Calculated properties

Within LAK on r2SCAN geometries, a Zn atom (bonded to 4 O; 2.94 Å from the defect) at an O vacancy with one H 3.8 Å away (charge -1; as H on metal; the missing O was bonded to 3 In and 1 Zn; the metals nearest to the vacant site are Zn at 1.8 Å, In at 1.8 Å, In at 2.2 Å, Zn at 2.9 Å and In at 3.2 Å) in non-crystalline In-Zn oxide of metal composition In:Zn = 2:1 (remark: such values missed their lab check; a learned potential made the glass; it may ionize in a larger cell; metals trap two of the electrons, and in HSE06 such forms are almost never as stable as charge +1) is found to have a ⁶⁷Zn quadrupole coupling constant (C_Q) of 22.0 MHz.
A Zn atom (bonded to 4 O; 3.31 Å from the defect) at an O vacancy holding two H (charge 0; as two H on metals; the missing O was bonded to 2 In and 2 Zn; nearest metals Zn at 1.9 Å, In at 2.2 Å, In at 2.5 Å, Zn at 2.7 Å and Zn at 3.6 Å) in non-crystalline In-Zn oxide of metal composition In:Zn = 1:5 was studied in r2SCAN (remark: such values missed their lab check; a learned potential made the glass), where its ⁶⁷Zn quadrupole coupling constant (C_Q) equals -18.5 MHz and its EFG tensor asymmetry equals 0.23.
Within HSE06 on r2SCAN geometries, a Zn atom (bonded to 4 O; 3.97 Å from the defect) at interstitial H (charge +1; as a hydroxyl; nearest metals Ga at 2.4 Å, Zn at 2.6 Å, Ga at 3.2 Å, Zn at 3.4 Å and Zn at 3.6 Å) in non-crystalline Ga-Zn oxide of metal composition Ga:Zn = 1:1 (remark: such values missed their lab check; a learned potential made the glass; includes a lasting rearrangement of the glass) is found to have a ⁶⁷Zn quadrupole coupling constant (C_Q) of 21.4 MHz.
Within HSE06 on r2SCAN geometries, a Zn atom (neighbours O at 1.96, 1.99, 1.99 and 2.08 Å; nearest metal Zn at 2.94 Å; 2.26 Å from the defect) at an O vacancy (charge +2; the missing O was bonded to 2 In and 2 Zn; nearest metals In at 2.2 Å, Zn at 2.3 Å, Zn at 2.5 Å, In at 2.7 Å and Zn at 2.9 Å) in non-crystalline In-Zn oxide of metal composition In:Zn = 1:1 (remark: such values missed their lab check; a learned potential made the glass; includes a lasting rearrangement of the glass) is found to have a ⁶⁷Zn quadrupole coupling constant (C_Q) of 18.4 MHz and an EFG tensor asymmetry of 0.56.
A Zn atom (bonded to 4 O; 3.44 Å from the defect) (the lower in coupling of 2 such) at interstitial H (charge -1; as H on metal; nearest metals Ga at 1.6 Å, In at 2.1 Å, Zn at 2.9 Å, Zn at 3.4 Å and Zn at 3.4 Å) in In-Ga-Zn oxide (amorphous, 1:2:1 metal atomic ratio) was studied in LAK on r2SCAN geometries (remark: such values missed their lab check; a learned potential made the glass; usually not the lowest form at this charge; includes a lasting rearrangement of the glass), where its ⁶⁷Zn quadrupole coupling constant (C_Q) equals -32.8 MHz.
Within r2SCAN, a Zn atom (bonded to 4 O; 2.98 Å from the defect) at interstitial H (charge +1; as a hydroxyl; nearest metals Ga at 2.5 Å, In at 2.6 Å, In at 2.7 Å, In at 2.8 Å and In at 2.8 Å) in In-Ga-Zn oxide (amorphous, 3:2:1 metal atomic ratio) (remark: such values missed their lab check; a learned potential made the glass) is found to have a ⁶⁷Zn quadrupole coupling constant (C_Q) of 23.2 MHz and an EFG tensor asymmetry of 0.65.
A Zn atom (bonded to 4 O; 2.43 Å from the defect) at interstitial H (charge -1; as a hydroxyl; nearest metals Zn at 2.4 Å, Zn at 2.6 Å, Zn at 2.7 Å, Zn at 2.7 Å and Zn at 2.7 Å) in non-crystalline Ga-Zn oxide of metal composition Ga:Zn = 1:5 was studied in r2SCAN (remark: such values missed their lab check; a learned potential made the glass; metals trap two of the electrons, and in HSE06 such forms are almost never as stable as charge +1; includes a lasting rearrangement of the glass), where its ⁶⁷Zn quadrupole coupling constant (C_Q) equals -18.7 MHz and its EFG tensor asymmetry equals 0.74.
A Zn atom (bonded to 4 O at 1.93 to 2.13 Å) in non-crystalline In-Zn oxide of metal composition In:Zn = 1:2 (non-defective cell, melt-quench realization 6) was studied in HSE06 on r2SCAN geometries (remark: such values missed their lab check; a learned potential made the glass), where its ⁶⁷Zn quadrupole coupling constant (C_Q) equals 19.9 MHz.